DFT results

an isolated pair of neutral Ni and In atoms, lowest electronic state found, the interaction energy over the bare nuclei's repulsion by scalar-relativistic r2SCAN (remark: not checked against measurements) → screening function (0.7 Å apart) 0.0222, screening function (0.8 Å apart) 0.0154, screening function (0.9 Å apart) 0.0109, screening function (1 Å apart) 0.00772, screening function (1.1 Å apart) 0.00540, screening function (1.2 Å apart) 0.00372
wurtzite AlN with 8.33% Mg and 8.33% Hf on the cation sublattice, (0001) film, +3% epitaxial strain, one Al40Mg4Hf4N48 SQS supercell by DFT-LDA (remark: the same calculation in r2SCAN+rVV10 missed its lab check) → electromechanical coupling kt² 30.0 %
gaseous MoCpCl(CO)3⁺, doublet, cation of: tricarbonylchloro(cyclopentadienyl)molybdenum by ωB97X-D3(BJ) → Hirshfeld charge on the Mo atom 0.46 e, Hirshfeld charge on the cyclopentadienyl ligand 0.35 e, Hirshfeld charge on the Cl atom -0.20 e, least positive Hirshfeld charge on one carbonyl ligand 0.09 e, most positive Hirshfeld charge on one carbonyl ligand 0.15 e, Hirshfeld spin population on the Mo atom 0.64
reaction MoHCp(CO)3(g) + 5/2 HCHO(g) → Mo(s) + 5/2 C2H2(g) + 11/2 CO(g) + 3 H2(g) by CCSD(T) with measured sublimation enthalpies → reaction enthalpy at 298 K 5.85 eV
O vacancy with 2 added H atoms near the amorphous Al2O3/amorphous InGaZnO4 interface, 2.4 Å into the a-InGaZnO4 from interface 1 by HSE06 hybrid DFT (remark: one site in one model; a nearby site is lower; a lower state of another sort isn't counted; a lower structure may be missing; the passivant doesn't stay bonded at the defect; includes a wider rearrangement of the stack; not checked against measurements) → binding energy (positive if bound) relative to 2 separate atoms of interstitial H 4.7 Å into the amorphous InGaZnO4 (Fermi level at the VBM of amorphous InGaZnO4) -0.85 eV, binding energy (positive if bound) relative to 2 separate atoms of interstitial H 4.7 Å into the amorphous InGaZnO4 (Fermi level at mid-gap of amorphous InGaZnO4) -0.85 eV
product complex of the gas-phase abstraction Ru(C2H5)Cp(CO)2 + OH → Ru(CH3CH)Cp(CO)2 + H2O, spin-1/2 state by r2SCAN-D4//ωB97X-D3(BJ) (remark: not checked against measurements) → enthalpy at 298 K relative to the separated reactants -121.9 kJ/mol
amorphous SiO2 surface with an OH density of 4.1 nm⁻², reaction O-H* + Hf(NEtMe)4 → O-Hf(NEtMe)3* + HNEtMe (Hf(NEtMe)4 = tetrakis(ethylmethylamido)hafnium) at a full inhibitor layer of bis(dimethylamino)dimethylsilane (bound by SiMe2(NMe2)2 + H* → SiC4H12N* + C2H7N; 2.1 per nm²), lateral cell area 1.45 nm², under 10 Pa of gas by transition-state theory on ωB97M-V//r2SCAN+rVV10 (remark: not checked against measurements; from a constrained structure, not a true saddle; one patch of a glass that a learned potential made; the slab has a lower form; with estimated vibrations) → Arrhenius activation energy of the reaction from the adsorbed state (250 °C) 0.68 eV, log10 of the rate constant of the reaction from the adsorbed state in s⁻¹ (250 °C) 2.1, log10 of the reverse rate constant in s⁻¹ (250 °C) 0.1, log10 of the reaction probability per collision (250 °C) -10.8
single BN sheet on a polar monolayer Ga2Se3 substrate of the α-In2Se3 structure type, √7×√7 on √3×√3 cells, rotated by 11°, the polar layer strained to fit, the polar layer's dipole towards BN, which lies on its fourfold side by rev-vdW-DF2 (remark: not checked against measurements) → conduction band offset (BN's edge minus the polar layer's) 2.772 eV, conduction band edge of BN relative to the vacuum below the polar layer -2.573 eV
low-density a-InGaZnO4 (ρ = 4.75 g/cm³), In atom (bonded to 5 O; 3.70 Å from the defect) at an O vacancy holding one H (charge -1; as H on metal; the missing O was bonded to 1 In, 1 Ga and 1 Zn; nearest metals In at 1.7 Å, Zn at 1.8 Å, Ga at 2.3 Å, In at 3.7 Å and In at 4.2 Å) by r2SCAN meta-GGA (remark: not checked against measurements; a learned potential made the glass; metals trap two of the electrons, and in HSE06 such forms are almost never as stable as charge +1; without the cell's charged background, about 0.2 eV higher per unit of positive charge; with the core hole its sign may differ) → initial-state In 1s binding-energy shift (relative to its element's mean in the defect-free film) -0.11 eV, initial-state In 1s binding-energy shift (relative to the same atom without the defect) 0.01 eV
wurtzite GaN with 4.17% Ca and 4.17% Ti on the cation sublattice, unstressed, disorder represented by a single Ga44Ca2Ti2N48 quasirandom cell by HSE06 on r2SCAN+rVV10 geometries (remark: this method missed its lab check) → calculated band gap (counting any defect levels) 3.3 eV
elemental ruthenium (space group P63/mmc, no. 194), free-standing (0001) slab, 0.85 nm thick,, at 300 K, for charge transport in the [1-100] direction in a slab of 4 atomic planes by PBEsol on rescaled r2SCAN geometries (remark: not checked against measurements) → ballistic conductance per width 20.1 G₀/nm, ballistic conductance per cross-sectional area 1.84 ×10¹⁵ S/m², ratio to the bulk's ballistic conductance per area 1.30, ratio to the bulk's conductivity (at the same constant relaxation time) 0.987
OSG (SiCOH) with a Si-CH2-Si to Si-O-Si ratio of 1:3 (Si32C16O48H32 cell), one Ar atom, in the ring of 11 Si, 3 C and 8 O atoms forming one cell's bottleneck, centered 0.89 Å from the closest atom of the undeformed glass, with a closest contact of 2.37 Å between Ar and H by r2SCAN on r2SCAN+rVV10 geometries (remark: not checked against measurements; the glass is a bond-switching model) → barrier to permeation (highest point of the easiest path through the glass, relative to the free gas) 1.33 eV, barrier to diffusion (highest point of the easiest path through the glass, relative to the lowest site) 1.41 eV
CHF3/r-TiO2(110) (clean), adsorbed without dissociation, 0.87/nm² by ωB97M-V//r2SCAN+rVV10 (remark: not checked against measurements; depends on the slab's thickness) → adsorption energy (negative if bound) -0.66 eV
a-In-Ga-O (cation ratio In:Ga = 1:5), O vacancy (charge +1; the missing O was bonded to 1 In and 2 Ga; nearest metals Ga at 1.5 Å, Ga at 2.0 Å, In at 2.5 Å, Ga at 3.3 Å and Ga at 3.6 Å) by LAK on r2SCAN geometries (remark: not checked against measurements; a learned potential made the glass; this form is never the stable one in HSE06) → standard deviation of the whole ESR pattern from In, Ga and H hyperfine splittings 55.7 mT, standard deviation of the whole ESR pattern from In, Ga and H hyperfine splittings (without the nucleus that adds most) 25.6 mT, participation ratio of the spin (as a share of a cell of about 180 atoms) 0.043
decomposition CH3N(CH2)CH3* → CH3N(CH)CH3* + H* over Ni-terminated δ-Ni2Si(100), indexed with b < a < c by rev-vdW-DF2 (remark: not checked against measurements) → reaction energy (each species adsorbed separately) 0.47 eV
interstitial H atom in the vicinity of the a-HfO2/a-InGa3Zn2O8 interface, host a-InGa3Zn2O8, depth from interface 1: 0.9 Å, bonded neighbors: 1 O at q = +1, 1 O at q = -1 by HSE06 hybrid DFT (remark: one site in one model; the H stays a proton, with its electrons on the stack's own atoms; this method missed its lab check) → isotropic In-115 hyperfine coupling of the atom with the most spin (charge state 0) 4649.3 MHz
Si adatom on Ru/Si-terminated Pnma Ru2Si(100), most stable termination, unreconstructed by DFT (PBEsol) (remark: not checked against measurements; this ideal face wouldn't be stable in equilibrium) → effective formation energy (against the bulk, stoichiometric crystal at 300 °C) -0.44 eV
fragmentation of a free AlH molecule into the Al⁻ anion and atomic hydrogen upon electron capture by CCSD(T)//ωB97X-D3(BJ) (remark: not checked against measurements) → thermochemical threshold energy at 0 K 2.62 eV
H in place of O at the 180° domain wall on (010) in polar orthorhombic (Pca21) HfO2, with the tetragonal pattern reversed and the polar layers in register, which is locally Pbca, charge +1, defect at (0.25, 0.25, 0.25) of the non-polar parent's cell, 4-fold O site, one defect per 53 Å² of wall, wall moving with oxygen crossing the cation plane by r2SCAN on r2SCAN+rVV10 geometries (remark: not checked against measurements; uncorrected for its images' field, which can attract the wall) → barrier for the wall to step through the defect (easier direction) 1.035 eV, barrier for the wall to step through the defect (harder direction) 1.073 eV, highest overall climb for the wall to pass the defect (easier direction) 1.097 eV, highest overall climb for the wall to pass the defect (harder direction) 1.098 eV
gaseous MoF3Cl, name: chlorotrifluoromolybdenum by ωB97M-V without VV10//ωB97X-D3(BJ) (remark: not checked against measurements) → mean static electronic polarizability 7.88 Å³
a (001) superlattice of perovskite SrTiO3 and LaAlO3, 2 and 2 cation planes in turn, stress-free, space group P4bm, pseudocubic axes a ≤ b, single domain at 0 K and fixed strain by DFT (PBEsol) (remark: the same calculation in r2SCAN+rVV10 missed its lab check; its symmetry isn't settled; omits the quantum motion that keeps real SrTiO3 non-polar) → permittivity between fields of ±1 MV/cm (normal to the layers) 32.5, polarization induced by 1 MV/cm (normal to the layers, in the stiffer sense) 2.76 μC/cm², energy density stored at 1 MV/cm (normal to the layers, in the stiffer sense) 1.37 J/cm³, polarization induced by 1 MV/cm (normal to the layers, in the softer sense) 2.82 μC/cm², energy density stored at 1 MV/cm (normal to the layers, in the softer sense) 1.41 J/cm³
monoclinic HfO2 (space group P21/c), W on Hf's site, net spin 1 μB at charge +1 and 2 μB at charge 0 by DD-r2SCAN → mass-weighted displacement ΔQ between the charge states (+1/0) 1.76 amu^½ Å, largest displacement of an atom between the charge states (+1/0) 0.11 Å
isolated Cu atom on Co(0001) precovered with 1/4 monolayer of S by r2SCAN+rVV10 (remark: not checked against measurements; the added element's arrangement is assumed) → hopping diffusion barrier in the easiest direction 0.648 eV
the gas-phase protolysis MoOF4 + HI → MoOF3I + HF by PW6B95-D3(BJ)//ωB97X-D3(BJ) (remark: the same calculation in ωB97M-V missed its lab check on activation energies; part of the path wasn't followed, so the barrier may be higher) → activation enthalpy at 298 K (from separated reactants, singlet path) 55.5 kJ/mol